{"formula": "As1 Cd1 P1 Si1", "sg": "I2₁2₁2₁", "xc": "r2SCAN+D4", "orientationally averaged effective hole mass (harmonic average) [m_0]": 0.237}
{"formula": "Os2 Si2 Y1 (1 0 0)", "sg": "I4/mmm", "case": "slab thickness = 6.2 Å", "xc": "r2SCAN meta-GGA", "WF [eV]": 4.47}
{"formula": "Ag6ZnGa", "sg": "P4/mmm", "case": "neutral Zn interstitial, 32-atom cell", "xc": "r2SCAN meta-GGA", "maximum displacement of a host atom from its unrelaxed position [Å]": 1.113}
{"formula": "C3 N1 Ti3 V1 (112̄0)", "sg": "R3m", "case": "slab thickness = 7.5 Å", "xc": "DFT-LDA", "D(E) averaged from about 0.2 eV below to about 0.2 eV above EF [states/eV per atom]": 0.377}
{"formula": "Cr1 Rh4", "sg": "I4/m", "xc": "DFT (PBEsol)", "formation energy [eV atom⁻¹]": -0.06}
{"formula": "Bi5 Sb1 Te9", "sg": "P3m1", "case": "neutral missing Te atom (site 5 of 9), 45-atom simulation cell", "xc": "HSE06+D3(BJ)", "theoretical widest gap in the density of states around EF [eV]": 0.669, "theoretical gap between the highest occupied and lowest unoccupied levels [eV]": 0.669}
{"formula": "Al4 As1 P1 Sb2", "sg": "P2/m", "xc": "HSE06 hybrid DFT", "remark": "doubtful: it includes the strain energy of another functional's geometry", "ΔH_mix relative to Al₂AsSb (R3̄m) and Al₂PSb (R3̄m) [meV atom⁻¹]": 3.564}
{"formula": "W1 Zn3 Zr4", "sg": "P4/mmm", "xc": "DFT (PBEsol)", "formation energy [eV atom⁻¹]": -0.20}
{"formula": "As1 O4 Pd1 (1 1 0)", "sg": "I4₁md", "case": "slab thickness = 9.2 Å", "xc": "HSE06 hybrid DFT", "remark": "doubtful", "theoretical band gap Eg [eV]": 0.27}
{"formula": "La2 Ni1 Pd4 Sb3", "sg": "P4̄m2", "case": "neutral Ni-on-Sb antisite (5-fold site), 30-atom supercell, referenced to the pure elements", "xc": "SevenNet-l3i5 (machine-learned potential)", "defect formation energy [eV]": 1.95}
{"formula": "Ni1 Pt4", "sg": "I4/m", "case": "neutral interstitial O atom, 30-atom simulation cell", "xc": "HISS", "highest spin moment of any atom [Bohr magnetons]": 1.503}
{"formula": "Au4 Ba3 La1", "sg": "P4/mmm", "case": "neutral La-on-Ba antisite (8-fold site), 32-atom supercell, referenced to the pure elements", "xc": "r2SCAN meta-GGA", "defect formation energy [eV]": -0.04}